First-principles data

Compound, Case, Method, Remark, Result
adsorbed HfCl4 on clean In0.5Ga0.5As(110), "non-dissociative adsorption, θ = 0.69 nm⁻²", r2SCAN+rVV10, the alloy is an ordered stand-in, closest bonding distance of adsorbate Cl to surface In 2.83 Å; closest bonding distance of adsorbate Hf to surface As 2.67 Å; closest bonding distance of adsorbate Cl to surface Ga 2.50 Å; largest change in hafnium-chlorine bond length on adsorption 0.201 Å
TiCl4 adsorbate on bixbyite In2O3(111) bearing 3.4 bridging F per nm² from fluorination, "non-dissociative adsorption, θ = 0.56 nm⁻²", r2SCAN+rVV10, a bond of the surface opens, closest bonding distance of adsorbate Cl to surface In 2.53 Å; closest bonding distance of adsorbate Ti to surface O 1.93 Å; closest bonding distance of adsorbate Ti to surface F 1.87 Å; largest change in titanium-chlorine bond length on adsorption 0.348 Å
adsorbed AlCl3 on clean InP(110), "non-dissociative adsorption, θ = 0.68 nm⁻²", r2SCAN+rVV10, -, closest bonding distance of adsorbate Cl to surface In 2.75 Å; closest bonding distance of adsorbate Al to surface P 2.36 Å; largest change in aluminum-chlorine bond length on adsorption 0.130 Å